Calculated properties

Q: What does DFT-r2SCAN give for interstitial H near the interface of nitrided SiO2 on Si(110) (0.5 Å into the amorphous SiO2 from interface 1, bonded to 1 N at charge +1, bonded to 1 Si at charge -1) (remark: one site in one model; one charge is only metastable; the same calculation in HSE06 missed its lab check)?
A: The defect level (+1/-1) above EV of silicon is 0.98 eV.